## α-Al2O3, lanthanum–carbon complex (LaAl–CAl), q = +1
r2SCAN meta-GGA results
remark: such values missed their lab check, which had only other elements
initial-state Al 2p core-level shift ΔEB with respect to the perfect crystal for the atom at 3.1 Å from the defect centre: 0.80 eV
initial-state Al 2p core-level shift ΔEB with respect to the perfect crystal for the atom at 4.3 Å from the defect centre: 0.62 eV
initial-state Al 2p core-level shift ΔEB with respect to the perfect crystal for the atom at 4.4 Å from the defect centre: 0.69 eV

## the gas-phase ligand exchange WH(O)2Cl + AlH3 → WH2(O)2 + AlH2Cl
CCSD(T)//ωB97X-D3(BJ) results
remark: not checked against measurements
heat of reaction ΔH at 298 K: -10.0 kJ/mol

## GaAs (F-43m), interstitial Ni at the Ga-core 90° Lomer dislocation, Burgers vector 1/2⟨110⟩, line along ⟨110⟩, glide plane (001), core structure: 5/7 ring, one defect per 16.0 Å of line
r2SCAN meta-GGA results
remark: this method missed its lab check in Si; may be much too strong, as the cell's other dislocations add to the shear; the clean dislocation would itself be charged; includes the potential of a charged line, which depends on the cell; the crystal between the cell's cores is strongly sheared
binding energy of the defect to the dislocation, positive for attraction, Fermi level 47% of the way from VBM to CBM, charge state +1 at the core vs 0 in the bulk: 0.52 eV

## single H substituting for one O in amorphous Sn–Zn oxide of composition Sn:Zn = 1:1, averaged across sites
r2SCAN + transition-state theory results
remark: a learned potential made the glass; not checked against measurements; only 4 of 12 sites gave a value
common logarithm of the jump frequency in s⁻¹ for the lowest-barrier H migration step among metal cations, charge state +1, at 100 °C: -1.1
common logarithm of the jump frequency in s⁻¹ for the lowest-barrier H migration step among metal cations, charge state +1, at 250 °C: 2.9
common logarithm of the jump frequency in s⁻¹ for the lowest-barrier H migration step among metal cations, charge state +1, at 400 °C: 5.1

## RuSi (Pm-3m), vacancy-assisted palladium migration, Ru-site substitutional–vacancy pair, vacancy also on the Ru site
optB86b-vdW on r2SCAN geometries results
remark: not checked against measurements; an upper bound; activation energies built on it missed their lab check
barrier to long-range 3D migration: 3.66 eV
E_saddle,max (solute hops) − E_min (solute–vacancy pair): 2.12 eV

## α-cristobalite SiO2(101) surface with 4.9 single silanol groups per nm², band of the bend of OH bonded to Si (the lower in wavenumber of 2 such; one mode per cell) at the reacting site after the step Mg-O-H* + Hf(NMe2)4 → Mg-O-Hf(NMe2)3* + HNMe2 (earlier: MgCp2 binds at O-H and loses Cp as CpH, then H2O replaces the grafted group's Cp with OH, releasing CpH), 1.6 nm² supercell
rev-vdW-DF2 results
remark: such values missed their lab check in r2SCAN+rVV10; the product may have lower forms
harmonic vibrational frequency: 1004 cm^-1

## N adsorbed on clean Rh(100), coverage 7.0 nm⁻², reaction 1/2 N2(g) → N(surface), surface unit cell of 1.15 nm²
r2SCAN+rVV10 results
remark: this method missed its lab check; its electronic state is in doubt; r2SCAN+rVV10's magnetism here may be an artefact
average reaction energy from zero to this coverage: -0.66 eV
mean reaction energy between 3.5 nm⁻² and this coverage: -0.61 eV

## adsorbate-free CoSi2(111) cut to expose an intact Si-Co-Si sandwich layer, C atom (bonded to H, 2 C and Pt; one of 3 alike) of intact adsorbed Pt(MeCp)Me3, coverage 0.91 × 10¹⁴ cm⁻²
RPBE ΔSCF on r2SCAN+rVV10 geometries results
remark: not checked against measurements
core-level C 1s binding-energy shift (relative to C bonded to H, 2 C and Pt in gaseous Pt(MeCp)Me3, a mean over 3 such atoms, after adding the adsorbate-free surface's work function): -0.35 eV

## gaseous Ga(hfac), name: (hexafluoroacetylacetonato)gallium
G0W0@ωB97X-D3(BJ)//ωB97X-D3(BJ) results
remark: not checked against measurements
negative of the energy of occupied level 20 relative to vacuum, counted from the highest, degenerate levels grouped: 24.0 eV
negative of the energy of occupied level 21 relative to vacuum, counted from the highest, degenerate levels grouped: 24.9 eV
negative of the energy of occupied level 22 relative to vacuum, counted from the highest, degenerate levels grouped: 25.9 eV
negative of the energy of occupied level 23 relative to vacuum, counted from the highest, degenerate levels grouped: 26.5 eV
negative of the energy of occupied level 24 relative to vacuum, counted from the highest, degenerate levels grouped: 26.6 eV
negative of the energy of occupied level 25 relative to vacuum, counted from the highest, degenerate levels grouped: 32.9 eV

## amorphous In-Ga-Zn oxide (In:Ga:Zn = 4:1:1), Zn atom (neighbours O at 1.98, 1.98, 2.03 and 2.05 Å; nearest metal Zn at 3.04 Å; 2.46 Å from the defect) at an O vacancy (charge +2; the missing O was bonded to 3 In and 2 Zn; nearest metals In at 2.3 Å, Zn at 2.5 Å, In at 2.5 Å, Zn at 2.5 Å and In at 2.6 Å)
r2SCAN meta-GGA results
remark: such values missed their lab check; a learned potential made the glass; includes a lasting rearrangement of the glass
C_Q(⁶⁷Zn): 17.2 MHz
asymmetry parameter η of the electric field gradient tensor: 0.65

## germanium (100)-(2×1) with a single chlorine on each dimer atom, after 4.7 Cl per nm² are replaced by fluorine, reaction Cl(surface) + HF(g) → F(surface) + HCl(g), surface unit cell of 1.28 nm²
RPBE//r2SCAN+rVV10 results
remark: r2SCAN+rVV10 missed its lab check on metals
average reaction energy from zero to this coverage: 0.25 eV
mean reaction energy between 3.1 nm⁻² and this coverage: 0.25 eV

## rhombohedral NbLiO3 (R3c), gold dopant on a lithium site (AuLi)
r2SCAN meta-GGA results
nearest-neighbour Au–O distance, charge state +4: 2.00 Å
off-centre displacement of the Au atom at charge +4: 0.20 Å
nearest-neighbour Au–O distance, charge state +2: 2.02 Å
off-centre displacement of the Au atom at charge +2: 0.08 Å
nearest-neighbour Au–O distance, charge state 0: 2.13 Å
off-centre displacement of the Au atom at charge 0: 0.79 Å